First-principles data

Task: estimate the r2SCAN result for a neutral zinc vacancy (V_{Zn}) (site 2 of 2) in MgZn₃O₄ in Amm2 (32-atom supercell).
Answer: net spin magnetisation per cell 2 μB and maximum spin magnetic moment on a single atom 0.362 μB

Task: estimate the revPBE result for the In₂AlAs₃ (11-20) surface in P3m1 (film 8.5 angstroms in thickness).
Answer: EA 3.87 eV

Task: estimate the AM05 result for the (10-10) surface of 4H-SiC in P63mc (8.1 Å film, hydrogen-capped).
Answer: calculated min. direct gap 2.668 eV
Measurements on bulk SiC (3C, F-43m) find a smallest direct gap of 6.0 eV (298 K).

Q: What does HSE06@PBE give for a neutral sulfur vacancy (V_{S}) (site 2 of 3) in a sheet of WSSe (27-atom supercell) (remark: doubtful)?
A: The VBM depth below vacuum is 5.69 eV.

Task: estimate the WC result for a 2D sheet of BiCl₃.
Answer: calculated VBM–CBM gap 3.33 eV

Task: estimate the r2SCAN+rVV10 result for substitutional arsenic on the tellurium site (As_{Te}) (site 3 of 3) in Mo₂STe₃ in P3m1 (1 out of 12).
Answer: unit cell dimension a 3.437 Å, c-axis length 13.57 Å, average distance from the impurity site to the 3 nearest atoms 2.585 Å and relative change in volume per atom -1.542 %

Q: What does PBE+D3(BJ) give for a sheet of HfSn2Se6 in C2/m (2 layers) (remark: doubtful: the gap is so narrow that the bands may be inverted)?
A: The electron effective mass m* is 0.78 m_e.

Q: What does PBEsol give for Sn2CSi5 in Cm?
A: The near-Fermi-level density of states (DOS, window half-width ≈ 0.4 eV) is 0.293 states/eV per atom.

Q: What does PBE give for a (11-20) film of CoCu (about 7 Å thick, with Al for the outermost Co)?
A: The total magnetic moment per atom is 0.40 μ_B/atom.

Q: What does rev-vdW-DF2 give for a neutral S vacancy (site 2 of 8) in TaWMo2S8 in P3m1 (36-atom cell, from the pure elements)?
A: The defect formation energy is 3.15 eV.

Q: What does PBE give for a neutral Ge vacancy (next to 3 Si and 1 Sn) in Sn2GeSi in P3m1 (32-atom cell)?
A: The near-Fermi-level density of states (DOS, window half-width ≈ 0.4 eV) is 0.215 states/eV per atom.

Task: estimate the PBEsol result for a neutral sulfur vacancy (V_{S}) in Zn₂SSe in R3m (28-atom supercell, elemental reference states).
Answer: defect formation energy 3.74 eV